We ran DFT (PBEsol) on a (11-20) film of SrSi2 (about 10 Å thick) (remark: doubtful) and found that its density of states within about 0.2 eV of the Fermi energy is 0.263 states/eV per atom. When W is calculated with r2SCAN meta-GGA, the density of states within about 0.2 eV of the Fermi energy is 0.393 states/eV per atom and the mean magnitude of the group velocity on the Fermi surface is 8.677 10⁵ m/s. We ran PBE+D3 on a freestanding sheet of CuSnO₂ in P4mm, tetragonal (number of layers: 1) (remark: doubtful) and found that its density of states within about 0.2 eV of the Fermi energy is 0.235 states/eV per atom. When a (010) slab of Au₃In₂Sb in C2/m, monoclinic (10.5 Å thick layer) is calculated with DFT (PBE) (remark: doubtful), the density of states within about 0.2 eV of the Fermi energy is 0.368 states/eV per atom. We ran DFT (PBE) on the (010) surface of Sr2PdZnSi6 in Cm (4.4 Å film) (remark: doubtful) and found that its density of states within about 0.2 eV of the Fermi energy is 0.547 states/eV per atom. We ran SCAN on NaTl-type LiZn and found that its density of states within about 0.2 eV of the Fermi energy is 0.289 states/eV per atom and its mean magnitude of the group velocity on the Fermi surface is 10.69 10⁵ m/s. We ran optB86b-vdW on a (001) slab of Zn₂C in P4₂/mnm, tetragonal (6.6 Å thick layer) and found that its density of states within about 0.2 eV of the Fermi energy is 0.214 states/eV per atom. We ran DFT (PBE) on a (100) slab of WTiO₄ in I4̄m2, tetragonal (7.9 Å thick layer) (remark: doubtful) and found that its density of states within about 0.2 eV of the Fermi energy is 0.149 states/eV per atom. We ran DFT (PBE) on a (112̄0) slab of MoOs in P6̄m2, hexagonal (9.6 Å thick layer) and found that its density of states within about 0.2 eV of the Fermi energy is 0.790 states/eV per atom. We ran r2SCAN meta-GGA on Pd (remark: doubtful: the average over energy may be far from the value at the Fermi level itself, and can even change the other way) and found that its density of states within about 0.2 eV of the Fermi energy is 2.002 states/eV per atom. When a freestanding sheet of ZnSiS₃ in R3m, rhombohedral (number of layers: 2) is calculated with optB88-vdW, the density of states within about 0.2 eV of the Fermi energy is 0.256 states/eV per atom. When a (110)-cut slab of PbSnTe₂ (approximately 10 Å thick, {100} in cubic notation, with platinum replacing the outermost tin) is calculated with DFT-LDA (remark: doubtful), the density of states within about 0.2 eV of the Fermi energy is 0.685 states/eV per atom. We ran DFT (PBEsol) on a (110) slab of HfZrN₂ in P4/mmm, tetragonal (11.3 Å thick layer) and found that its density of states within about 0.2 eV of the Fermi energy is 0.314 states/eV per atom. We ran DFT (PBE) on a (010) slab of ZrGa₂ in Cmmm, orthorhombic (19.5 Å thick layer) and found that its density of states within about 0.2 eV of the Fermi energy is 0.371 states/eV per atom. When a (101̄0) slab of Pd₆GeSi₂ in P6̄2m, hexagonal (5.7 Å thick layer) is calculated with r2SCAN meta-GGA, the density of states within about 0.2 eV of the Fermi energy is 0.289 states/eV per atom. We ran DFT (PBEsol) on a (110) slab of Li₂AgSn in F4̄3m, cubic (9.3 Å thick layer) and found that its density of states within about 0.2 eV of the Fermi energy is 0.404 states/eV per atom. We ran DFT (PBEsol) on the (100) surface of SnSi2 in I4/mmm (6.7 Å film) (remark: doubtful) and found that its density of states within about 0.2 eV of the Fermi energy is 0.494 states/eV per atom. When a (100) slab of PdSn in Pnma, orthorhombic (12.2 Å thick layer) is calculated with DFT (PBEsol) (remark: doubtful), the density of states within about 0.2 eV of the Fermi energy is 0.381 states/eV per atom. We ran DFT (PBE) on a (100) film of GaAl3 (about 13 Å thick ({211} on the underlying cubic axes)) and found that its density of states within about 0.2 eV of the Fermi energy is 0.416 states/eV per atom. When a (010) slab of HfZrTiN₃ in Imm2, orthorhombic (6.7 Å thick layer) is calculated with DFT (PBE), the density of states within about 0.2 eV of the Fermi energy is 0.333 states/eV per atom. When the (100) surface of BaNi2PAs in I4mm (5.9 Å film) is calculated with DFT (PBEsol), the density of states within about 0.2 eV of the Fermi energy is 0.642 states/eV per atom. When a (101) film of MoCo (about 8 Å thick ({111} on the underlying cubic axes)) is calculated with DFT (PBE), the density of states within about 0.2 eV of the Fermi energy is 1.270 states/eV per atom. We ran DFT (PBE) on Si₂CGe in R3m, rhombohedral and found that its density of states within about 0.2 eV of the Fermi energy is 0.221 states/eV per atom and its mean magnitude of the group velocity on the Fermi surface is 6.899 10⁵ m/s. We ran r2SCAN+D3(BJ) on 4H-Ag and found that its density of states within about 0.2 eV of the Fermi energy is 0.267 states/eV per atom and its mean magnitude of the group velocity on the Fermi surface is 14.27 10⁵ m/s.